Computed values

Q: What does HSE06 give for Ti<sub>2</sub>Pd<sub>2</sub>GaSb (No. 25)?
A: The ΔE vs. I-42d order is 16.12 meV atom⁻¹.

Task: estimate the MACE-MPA-0 (machine-learned potential) result for AgGaSe<sub>2</sub> (No. 31).
Answer: ΔE vs. I-42d order 80.89 meV atom⁻¹